Computed values

1. Sc–O bond cleavage in Sc(OH)F(H2O)-OSc(OH)2(H2O) (a cluster model of Sc2O3) by H3PO4 in aqueous solution, 3 extra explicit H2O, [etchant] = 1 M, incoming ligand coordinates to the metal first: ωB97M-V/SMD//B3LYP-D4 (remark: this method missed its lab check; the change with temperature is unreliable; the metal has fewer neighbors than in many solids, so may react far more easily than its film; the metal may hold too few waters; ωB97M-V's barriers on metals are below measured ones; forms with a further bridge, which can be much lower, were left out) activation free energy at 80 °C (largest rise from the reactants or any earlier minimum) 52.3 kJ mol⁻¹, log10 k (Eyring, per bond, k in s⁻¹, 80 °C, 1 M etchant) 5.1, activation free energy at 160 °C (largest rise from the reactants or any earlier minimum) 54.3 kJ mol⁻¹, log10 k (Eyring, per bond, k in s⁻¹, 160 °C, 1 M etchant) 6.4
2. Zr–O bond cleavage in Zr(OH)2F-OZr(OH)3 (a cluster model of ZrO2) by H3PO4 in aqueous solution, 3 extra explicit H2O, [etchant] = 1 M, incoming ligand coordinates to the metal first: ωB97M-V/SMD//B3LYP-D4 (remark: this method missed its lab check; the change with temperature is unreliable; the metal has fewer neighbors than in many solids, so may react far more easily than its film; the metal may hold too few waters; ωB97M-V's barriers on metals are below measured ones; forms with a further bridge, which can be much lower, were left out) Gibbs free energy barrier at 80 °C (largest rise from the reactants or any preceding minimum, including off-path minima) 50.0 kJ mol⁻¹, log10 k (Eyring, per bond, k in s⁻¹, 80 °C, 1 M etchant) 5.5, Gibbs free energy barrier at 160 °C (largest rise from the reactants or any preceding minimum, including off-path minima) 50.9 kJ mol⁻¹, log10 k (Eyring, per bond, k in s⁻¹, 160 °C, 1 M etchant) 6.8
3. aqueous cleavage of the Si-O bond of Si(OSiH3)(OH)2-OH (a cluster model of SiO2) by OH⁻, with 3 extra explicit water molecules and 1 M etchant, via an associative route: ωB97M-V/SMD//B3LYP-D4 (remark: this method missed its lab check; the change with temperature is unreliable) activation free energy at 80 °C (largest rise from the reactants or any earlier minimum) 55.0 kJ mol⁻¹, log10 k (Eyring, per bond, k in s⁻¹, 80 °C, 1 M etchant) 4.7
4. HF-assisted peracetic acid oxidation of the Si–H bond in Si(SiH3)2F-H in water (Si cluster model), 1 mol dm⁻³ preassociated etchant, 3 further water molecules treated explicitly, oxidation in more than one elementary step: ωB97M-V/SMD//B3LYP-D4 (remark: this method missed its lab check; the change with temperature is unreliable) activation free energy at 80 °C (largest rise from the reactants or any earlier minimum) 110.3 kJ mol⁻¹, log₁₀(k_TST/s⁻¹) per bond (80 °C, [preassociated etchant] = 1 M) -3.4